## the gas-phase dissociation ZrCl4(OH2)⁻ → ZrCl3(OH2) + Cl⁻
ωB97M-V//ωB97X-D3(BJ) results
remark: not checked against measurements
dissociation energy at 0 K: 2.66 eV

## gas-phase dissociation ZrCpMe2⁺ → ZrCpMe⁺ + CH3
ωB97M-V//ωB97X-D3(BJ) results
remark: not checked against measurements
dissociation energy at 0 K: 2.84 eV

## gas-phase dissociation SiCpMe3⁺ → SiMe3⁺ + Cp
ωB97M-V//ωB97X-D3(BJ) results
remark: not checked against measurements
dissociation energy at 0 K: 1.61 eV

## the gas-phase dissociation CFClI2⁺ (rearranged) → CFI2 + Cl⁺
ωB97M-V//ωB97X-D3(BJ) results
remark: not checked against measurements
dissociation energy at 0 K: 6.79 eV